{"compound": "ZnEt2 adsorbed on Si0.5Ge0.5(100)-(2×1), with one Cl on each dimer atom", "system": "coverage 0.82 per nm², intact", "method": "r²SCAN+rVV10", "remark": "one random arrangement of the alloy; at best metastable, as a reacted form is lower in r2SCAN+rVV10", "shortest nonbonded distance from adsorbate Zn to surface Cl [Å]": 3.17}